Cr3PtB3 (chromium platinum boride) (Cmcm, no. 63) was studied in r2SCAN, where its shear modulus equals 132 GPa, its Young modulus equals 317 GPa, its Poisson ratio equals 0.20, its mass density equals 8.90 g/cm³, its bulk modulus (K) equals 175 GPa and its universal elastic anisotropy (A_U) equals 0.58.
MgAl2Te2Se2 (P1, no. 1) was studied in r²SCAN+rVV10, where its shear modulus equals 18.6 GPa, its Young modulus equals 47.5 GPa, its Poisson ratio equals 0.27, its mass density equals 4.07 g/cm³, its bulk modulus (K) equals 34.6 GPa and its universal elastic anisotropy (A_U) equals 1.5.